First-principles data

C_O in the TiN(001)/a-HfO₂/TiN(001) stack with 5.2 excess O per nm² (outermost electrode layer at interface 1, site coordinated by 1 Hf + 1 Ti, 8.6×10¹³ cm⁻²) was studied in DFT (PBEsol) (remark: one site in one model; the defect moves or rebonds away from this site), where its Bader charge of the C atom equals -0.78 e.
Within r²SCAN+rVV10, the Cᵢ defect in zinc telluride (F4̄3m) is found to have a Bader charge of the C atom (defect charge +1) of -0.99 e, a Bader charge of the C atom (defect charge -1) of -1.07 e and a Bader charge of the C atom (defect charge -2) of -1.28 e.
The C_{In} defect in zinc-blende indium monoantimonide was studied in r²SCAN+rVV10 (remark: this charge state isn't settled), where its Bader charge of the C atom (defect charge +1) equals -1.05 e.
The Cᵢ defect in orthorhombic tritantalum pentanitride was studied in DFT (r2SCAN), where its Bader charge of the C atom (defect charge +4) equals 1.41 e, its Bader charge of the C atom (defect charge +2) equals 0.68 e and its Bader charge of the C atom (defect charge -2) equals -0.84 e.
carbon adatom on free-standing single-layer 1T-SnS₂ was studied in hybrid DFT (HSE06) (remark: the same atoms are lower as another defect; such sites, shapes and spins missed their lab check), where its Bader charge of the C atom (charge +1) equals -0.99 e, its net spin moment (charge 0) equals 0.0 μB, its distance from the C atom to its nearest neighbour, S (charge 0) equals 1.58 Å, its height of the C atom above the sheet's outer atomic plane (charge 0) equals 0.41 Å, its Bader charge of the C atom (charge 0) equals -0.94 e and its net spin moment (charge -1) equals 1 μB.
Within r²SCAN+rVV10, a neutral C atom on N's site in InN(0001)-(2×2)-In_ad, clean surface (1.30 nm² supercell) (remark: the polar slab has an unscreened field) is found to have a Bader charge of the C atom (in the second atomic layer) of -1.42 e and a Bader charge of the C atom (in the sixth atomic layer) of -1.51 e.
Within DFT (r2SCAN), the Cᵢ defect in Al₇ScN₈ (Cm) (ordered phase of the alloy) is found to have a Bader charge of the C atom (defect charge +4) of 1.34 e, a Bader charge of the C atom (defect charge +3) of 0.84 e, a Bader charge of the C atom (defect charge +2) of 0.27 e, a Bader charge of the C atom (defect charge +1) of -0.08 e, a Bader charge of the C atom (defect charge 0) of -0.68 e and a Bader charge of the C atom (defect charge -1) of -1.52 e.
Within DFT (r2SCAN), the Cᵢ defect in hafnium(IV) silicate (I4₁/amd) is found to have a Bader charge of the C atom (defect charge +4) of 2.31 e, a Bader charge of the C atom (defect charge +2) of 1.10 e, a Bader charge of the C atom (defect charge 0) of -0.13 e, a Bader charge of the C atom (defect charge -1) of -0.80 e and a Bader charge of the C atom (defect charge -2) of -1.32 e.
Within r²SCAN+rVV10, the C_{N} defect in h-boron nitride (remark: this charge state isn't settled) is found to have a Bader charge of the C atom (defect charge +1) of -2.00 e.
Within DFT (r2SCAN), the Cᵢ defect in diamond cubic elemental silicon (remark: may be far off, from a poor partition) is found to have a Bader charge of the C atom (defect charge +1) of -2.42 e, a Bader charge of the C atom (defect charge 0) of -2.77 e and a Bader charge of the C atom (defect charge -1) of -2.75 e.
Within DFT (r2SCAN), C on P's site in zinc-blende GaP (F-43m) is found to have a Bader charge of the C atom (defect charge -1) of -1.45 e.
The C_{O} defect in hafnium zirconate (P1̄) (ordered alloy, 2i site coordinated by 1 Hf, 2 Zr and 1 O, mean distance 2.20 Å) was studied in DFT (r2SCAN) (remark: this charge state isn't settled), where its Bader charge of the C atom (defect charge 0) equals -1.10 e.